Calculated properties

Calculations on a tetragonal LaAuAl3(100) slab (space group I4mm) (8.8-Å-thick slab) with DFT (r2SCAN) yield a density of states within about 0.2 eV of the Fermi level of 0.576 states/eV per atom.